Calculated properties

CdTe [P3m1], In substituting for Cd, 1 in 18 by DFT (PBEsol) => unit-cell edge length a 4.614 angstrom, lattice parameter c 7.508 angstrom, mean distance between the dopant and its 4 nearest neighbours 2.895 angstrom, lattice volume change on a per-atom basis 1.063 %
GaAl3N4 [P3m1], Si substituting for Ga, 1 in 4 by DFT (PBEsol) => unit-cell edge length a 3.128 angstrom, lattice parameter c 10.07 angstrom, mean distance between the dopant and its 4 nearest neighbours 1.773 angstrom, lattice volume change on a per-atom basis -0.255 %